Computed values

With r2SCAN, we obtain for hexagonal AuRhO2(10-10) surface (P63/mmc, #194) (10.6 Å thick film) a conduction band minimum below the vacuum level of 4.84 eV.
Calculations on orthorhombic Rb2PdF3Br(110) surface (Amm2, #38) (5.4 Å thick film) with PBEsol (remark: doubtful: the cells may differ in a second way, such as a distortion that only some of them made, so their differences needn't come from the stated change) yield a surface energy σ of 0.23 J/m².